Simulation summary

Q: What does rev-vdW-DF2 give for Co_5/α-MoO3(010) (clean surface) (adsorption only, no surface reaction) (remark: the same calculation in r2SCAN+rVV10 missed its lab check; an atom lies within the surface; may include a change of the surface itself; the flat form isn't level)?
A: The energy of the heaped or upright form less the flat-lying form is 0.37 eV.

Task: estimate the rev-vdW-DF2 result for a 2-atom Nb cluster on monolayer WS2 (unreacted with the surface) (remark: the same calculation in r2SCAN+rVV10 missed its lab check).
Answer: energy of the heaped or upright form less the flat-lying form 1.11 eV

Q: What does RPBE give for manganese cluster containing 4 atoms, supported on iridium(111) (adsorption only, no surface reaction) (remark: the same calculation in r2SCAN+rVV10 missed its lab check)?
A: The energy of the heaped or upright form less the flat-lying form is 1.65 eV.

Q: What does r2SCAN+rVV10 give for a 3-atom Zn cluster on hydroxylated monoclinic HfO2(-111), with 2.3 terminal OH and 2.3 bridging OH per nm² (unreacted with the surface) (remark: this method missed its lab check)?
A: The energy of the heaped or upright form less the flat-lying form is 0.13 eV.